First-principles data

SnGe9 [#82], (121) surface
functional: r2SCAN+rVV10
specific surface energy: 1.22 J m-2

osmium monosilicide (OsSi) [#221], (211) surface
functional: r2SCAN meta-GGA
specific surface energy: 2.20 J m-2

Al2SbAs [#31], (100) surface
functional: r2SCAN+rVV10
specific surface energy: 0.81 J m-2

AuCa2O2Cl [#166], (0001) surface
functional: r2SCAN meta-GGA
specific surface energy: 0.59 J m-2

Ca9As2S6 [#162], (2-1-12) surface
functional: r2SCAN meta-GGA
specific surface energy: 0.48 J m-2

Al5Re3Sm4 [#4], (001) surface
functional: r2SCAN meta-GGA
specific surface energy: 1.47 J m-2

Cu3Ni [#65], (001) surface, non-spin-polarized
functional: RPBE
specific surface energy: 1.14 J m-2

Zn26SnTe27 [Cm], (11-1) surface
functional: r2SCAN+rVV10
specific surface energy: 0.45 J m-2

BeGeAs2 [Pna21], (100) surface
functional: r2SCAN meta-GGA
specific surface energy: 0.82 J m-2

NaLi4Mg4Zn5BeAl5Te20 [P1], (245) surface
functional: r2SCAN meta-GGA
specific surface energy: 0.35 J m-2

NiScEr [#6], (010) surface, non-spin-polarized
functional: r2SCAN+rVV10
specific surface energy: 1.48 J m-2

AuTi2B [#63], (010) surface
functional: r2SCAN meta-GGA
specific surface energy: 1.60 J m-2

WMoB2 [I41md], (105) surface
functional: r2SCAN meta-GGA
specific surface energy: 3.03 J m-2

MnZnTe2 [#160], (01-18) surface
functional: r2SCAN+rVV10
specific surface energy: 0.47 J m-2

PZT 75/25 (Pb4Zr3TiO12) [#107], (001) surface
functional: r2SCAN meta-GGA
remark: may be polar
specific surface energy: 1.98 J m-2

Cu47PdGe6 [#174], (10-11) surface
functional: r2SCAN meta-GGA
specific surface energy: 1.45 J m-2

InSc2Au2AgO6 [#12], (101) surface
functional: r2SCAN meta-GGA
specific surface energy: 0.80 J m-2

BiSnNb2S4 [P-3m1], (0001) surface
functional: r2SCAN+rVV10
specific surface energy: 0.24 J m-2

copper(II) hydrogen sulfate (Cu(HSO4)2) [#14], (10-3) surface
functional: r2SCAN+U+rVV10
specific surface energy: 0.40 J m-2

AlZn2AgO4 [#121], (101) surface
functional: r2SCAN meta-GGA
remark: may be polar
specific surface energy: 1.29 J m-2

Ge2NbF9 [#165], (01-13) surface
functional: r2SCAN+rVV10
remark: perhaps lowered by a distortion
specific surface energy: 0.25 J m-2

Rh2AcSi2 [#139], (001) surface
functional: r2SCAN meta-GGA
specific surface energy: 1.20 J m-2

Ir3OsY2 [#166], (02-21) surface
functional: r2SCAN meta-GGA
specific surface energy: 2.15 J m-2

Mo4ZrHf12Sc7N24 [#5], (11-2) surface
functional: r2SCAN meta-GGA
specific surface energy: 2.23 J m-2